Simulation summary

crystal  symmetry  functional  mean Bader charge (Ag) [e]  mean Bader charge (Mg) [e]  mean Bader charge (Al) [e]  mean Bader charge (Te) [e]
Ag2MgAlTe4  I-4  r2SCAN+rVV10  0.16  1.59  1.99  -0.97